HSE06 + one-dimensional multiphonon theory gives an oxygen interstitial in monoclinic hafnium oxide (net spin 1 μB at charge -1 and 0 μB at charge -2) (remark: one charge is never the lowest (negative U); the host also self-traps holes; from an extrapolated curve; other routes probably dominate; near or past the s-wave limit, so it only shows fast capture; such values missed their lab check badly, and real capture can be far faster) a direct multiphonon capture cross-section at 300 K (hole capture at charge -2) of 2.8e-15 cm², a direct multiphonon capture cross-section at 150 K (hole capture at charge -2) of 3.2e-15 cm², a direct multiphonon capture cross-section at 450 K (hole capture at charge -2) of 2.7e-15 cm², a direct multiphonon capture coefficient at 300 K (hole capture at charge -2) of 1.8e-08 cm³/s and an activation energy of the capture cross-section near 300 K (hole capture at charge -2) of 0.00 eV.